Task: estimate the optB88-vdW//rev-vdW-DF2 result for MeCp-precovered Ir(211) (1.6 ligands/nm²) with adsorbed CH3O (periodic surface cell of 1.82 square nanometres) (remark: the same calculation in rev-vdW-DF2 missed its lab check on clean surfaces).
Answer: formation energy relative to CH4(g), H2O(g) and H2(g) 0.30 eV

Q: What does optB88-vdW//rev-vdW-DF2 give for SiIOH adsorbed on Mo/Si-terminated tetragonal MoSi2(110) (remark: the same calculation in rev-vdW-DF2 missed its lab check; some starts fell apart, so it may be short-lived)?
A: The formation energy (gas-phase reference states: H2O, SiH4, HI, H2) is -2.93 eV.

Q: What does hybrid DFT (HSE06) give for V_O near the orthorhombic HfO2(100)/amorphous Al2O3 interface (4.2 Å into the amorphous Al2O3 from interface 1, at a site bonded to 3 Al, Fermi level at the VBM of orthorhombic HfO2, against O2 molecules) (remark: one site in one model; not converged with the cell's size; a lower structure may be missing; not checked against measurements)?
A: The formation energy of the +2 charge state is -0.98 eV.

Q: What does RPBE//rev-vdW-DF2 give for AlH(CH3) adsorbed on Al/Ir-terminated IrAl(110) precovered with 2.9 CH2CHCH2 per nm² (1.02 nm² cell) (remark: the same calculation in rev-vdW-DF2 missed its lab check on clean surfaces; a bond is so stretched that an adsorbate may be little more than its pieces)?
A: The formation energy relative to Al(s) and CH4(g) is -1.06 eV and the change in adsorbate binding energy from the clean surface (positive = weakened, negative = strengthened) is 0.37 eV.

Task: estimate the HSE06+D3(BJ) result for V_O near the a-Al2O3/1L-MoS2 interface (molecular O2 reference state, Fermi level at E_v of the MoS2 monolayer, site bonded to 3 Al lying 6.3 Å into amorphous Al2O3 from interface 2) (remark: one site in one model; includes a wider rearrangement of the stack; not converged with the cell's size; not checked against measurements).
Answer: formation energy of the 0 charge state 5.57 eV

Q: What does hybrid DFT (HSE06) give for oxygen interstitial in low-density a-InGaZnO4 with a density of 4.75 g cm⁻³ (at a site where it rests at charge 0 as a peroxide ion, with O bonded to Ga at 1.91 Å, In at 2.21 Å, and O bonded to Zn at 2.06 Å, In at 2.22 Å, Fermi level at the conduction band minimum, against ½O2) (remark: a learned potential made the glass; not checked against measurements, and a related check on crystals missed; one site in one model; a lower form exists)?
A: The energy required to form the defect in charge state 0 is 0.83 eV.

Q: What does optB88-vdW//rev-vdW-DF2 give for SiCl3/IrSi(011) (b < a < c setting, Si-terminated) with 10.2 P/nm² preadsorbed (periodic surface cell of 1.57 square nanometres) (remark: the same calculation in rev-vdW-DF2 missed its lab check on clean surfaces; the surface itself rearranges; an adsorbed state may be short-lived)?
A: The formation energy relative to HCl(g), SiH4(g) and H2(g) is -3.19 eV and the change in adsorbate binding energy from the clean surface (positive = weakened, negative = strengthened) is 0.78 eV.

Q: What does HISS give for H at an interstitial site in amorphous In-Ge oxide (In:Ge = 5:1 at. ratio) (mean over sites, Fermi level at the conduction band minimum, against ½H2) (remark: a learned potential made the glass; not checked against measurements; some of its traps are shallow in r2SCAN, and may ionise in a larger cell)?
A: The energy required to form the defect in charge state -1 is 0.45 eV.

Task: estimate the hybrid DFT (HSE06) result for a silicon vacancy close to the interface between a SiO2 overlayer and 4H-SiC(1-100) (1.0 Å into the 4H-SiC from interface 1, at a site bonded to 3 C + 1 O, Fermi level at the VBM of 4H-SiC, against Si) (remark: one site in one model; the defect moves or rebonds away from this site; includes a wider rearrangement of the stack; not checked against measurements).
Answer: formation energy of the +2 charge state 3.26 eV, formation energy of the +1 charge state 4.15 eV, formation energy of the 0 charge state 5.74 eV and formation energy of the -1 charge state 8.00 eV

Q: What does rev-vdW-DF2 give for atomic N adsorbed on Mo(110) precovered with 1.7 C6H6 per nm² (1.75 nm² cell) (remark: this method missed its lab check on clean surfaces)?
A: The formation energy ΔE_f with respect to gaseous NH3 and H2 is -1.03 eV.

Q: What does r²SCAN+rVV10//rev-vdW-DF2 give for OH on Al/Rh-terminated RhAl(110) with 6.9 preadsorbed Al(CH3) per nm² (periodic surface cell of 1.01 square nanometres) (remark: the same calculation in rev-vdW-DF2 missed its lab check on clean surfaces; the surface itself rearranges; the layer rearranges into a higher form than its reference, and a lower one may exist; an adsorbed state may be short-lived)?
A: The formation energy ΔE_f with respect to gaseous H2O and H2 is 0.08 eV and the change in adsorbate binding energy from the clean surface (positive = weakened, negative = strengthened) is 0.84 eV.

Q: What does hybrid DFT (HSE06) give for O_i near the HfO2/SiO2/Si0.75Ge0.25(001) interface (Si0.75Ge0.25 strained to Si) (0.0 Å into the Si0.75Ge0.25 from interface 1, the upper (001) face of Si0.75Ge0.25 against SiO2, bonded to 2 Si at charge 0, bonded to 2 Si at charge -2, Fermi level at the VBM of Si0.75Ge0.25, against O2 molecules) (remark: one site in one model; the defect moves or rebonds away from this site; not converged with the cell's size; not checked against measurements)?
A: The formation energy of the 0 charge state is -3.87 eV.

Task: estimate the DFT (r2SCAN) result for interstitial oxygen near the interface between amorphous La2O3 and the underlying amorphous SiO2 (4.4 Å into the amorphous La2O3 from interface 1, bonded to 2 La + 1 Si at charge +2, bonded to 2 La + 1 Si at charge -2, Fermi level at the VBM of amorphous La2O3, against O2 molecules) (remark: one site in one model; includes a wider rearrangement of the stack; the defect moves or rebonds away from this site; not converged with the cell's size; its depth differs with its charge; not checked against measurements).
Answer: formation energy of the +1 charge state -0.51 eV

Task: estimate the hybrid DFT (HSE06) result for Cl on O's site in amorphous In-Zn oxide (In:Zn = 5:1) (mean over sites, Fermi level at the conduction band minimum, against ½Cl2 and ½O2) (remark: a learned potential made the glass; not checked against measurements; some sites trap no further electrons).
Answer: energy required to form the defect in charge state +1 0.71 eV

Q: What does RPBE//rev-vdW-DF2 give for SiHCl2 adsorbed on Co/Si-terminated CoSi(100) precovered with 2.6 acac per nm² (1.56 nm² cell, acac: acetylacetonate) (remark: the same calculation in rev-vdW-DF2 missed its lab check on clean surfaces)?
A: The formation energy relative to HCl(g), SiH4(g) and H2(g) is -1.61 eV.

Q: What does hybrid DFT (HSE06) give for an O vacancy near the interface of Al2O3 on Ge(001) (6.0 Å into the amorphous Al2O3 from interface 2, the lower (001) face of Ge against Al2O3, at a site bonded to 3 Al, Fermi level at the VBM of Ge, against O2 molecules) (remark: one site in one model; includes a wider rearrangement of the stack; not converged with the cell's size; a lower structure may be missing; not checked against measurements)?
A: The formation energy of the +2 charge state is 4.16 eV.

Task: estimate the optB88-vdW//rev-vdW-DF2 result for CH adsorbed on Al-terminated γ-TiAl(110) precovered with 15.3 Al per nm² (periodic surface cell of 1.37 square nanometres) (remark: the same calculation in rev-vdW-DF2 missed its lab check on clean surfaces).
Answer: formation energy ΔE_f with respect to gaseous CH4 and H2 1.00 eV and change in adsorbate binding energy from the clean surface (positive = weakened, negative = strengthened) 0.33 eV

Task: estimate the r²SCAN+rVV10 result for interstitial H near the interface of amorphous Al2O3 on SnO(001) (0.4 Å into the amorphous Al2O3 from interface 1, bonded to 1 O at charge +1, bonded to 1 Sn at charge -1, Fermi level at the VBM of SnO, against H2 molecules) (remark: one site in one model; its depth differs with its charge; not checked against measurements).
Answer: formation energy of the -1 charge state 0.98 eV

Q: What does RPBE//rev-vdW-DF2 give for CHF2 on Rh(100) (remark: the same calculation in rev-vdW-DF2 missed its lab check)?
A: The formation energy relative to HF(g), CH4(g) and H2(g) is 2.44 eV.

Task: estimate the r²SCAN+rVV10//rev-vdW-DF2 result for CHOH on the Al/Cu-terminated (101) facet of the θ phase of CuAl2 (remark: the same calculation in rev-vdW-DF2 missed its lab check).
Answer: formation energy relative to CH4(g), H2O(g) and H2(g) 1.89 eV

Task: estimate the DFT (r2SCAN) result for an H interstitial near where HfO2 meets the (110) face of GaAs (0.0 Å into the GaAs from interface 2, the lower (110) face of GaAs against HfO2, bonded to 1 H at charge +1, bonded to 1 Hf at charge -1, Fermi level at the VBM of GaAs, against H2 molecules) (remark: one site in one model; not checked against measurements).
Answer: formation energy of the -1 charge state 1.38 eV

Q: What does rev-vdW-DF2 give for SiH3SiHSiH3/PtSi(011) (b < a < c setting, Si-terminated) with 5.1 F/nm² preadsorbed (periodic surface cell of 1.58 square nanometres) (remark: this method missed its lab check on clean surfaces)?
A: The formation energy ΔE_f with respect to gaseous SiH4 and H2 is -0.42 eV and the change in adsorbate binding energy from the clean surface (positive = weakened, negative = strengthened) is 0.73 eV.